Computed values

lutetium tungsten oxide (LuWO5) [C2/c, No. 15]; r2SCAN+U; formation energy from the elements: -2.50 eV atom⁻¹